Calculated properties

Compound & Symmetry & Functional & Remark & ΔE$_f$ [eV atom⁻¹] \\
\hline
ErCuO$_3$ & R$\bar{3}$c & GGA-PBEsol & not the ground state & -1.93 \\
TiPt$_2$Se$_3$Te$_3$ & P31m & rev-vdW-DF2 & - & -0.48 \\
Ti$_5$Rh$_3$ & Im$\bar{3}$m & WC & - & -0.63 \\
Al$_6$S$_2$OSe$_6$ & Imm2 & GGA-PBEsol & - & -1.06 \\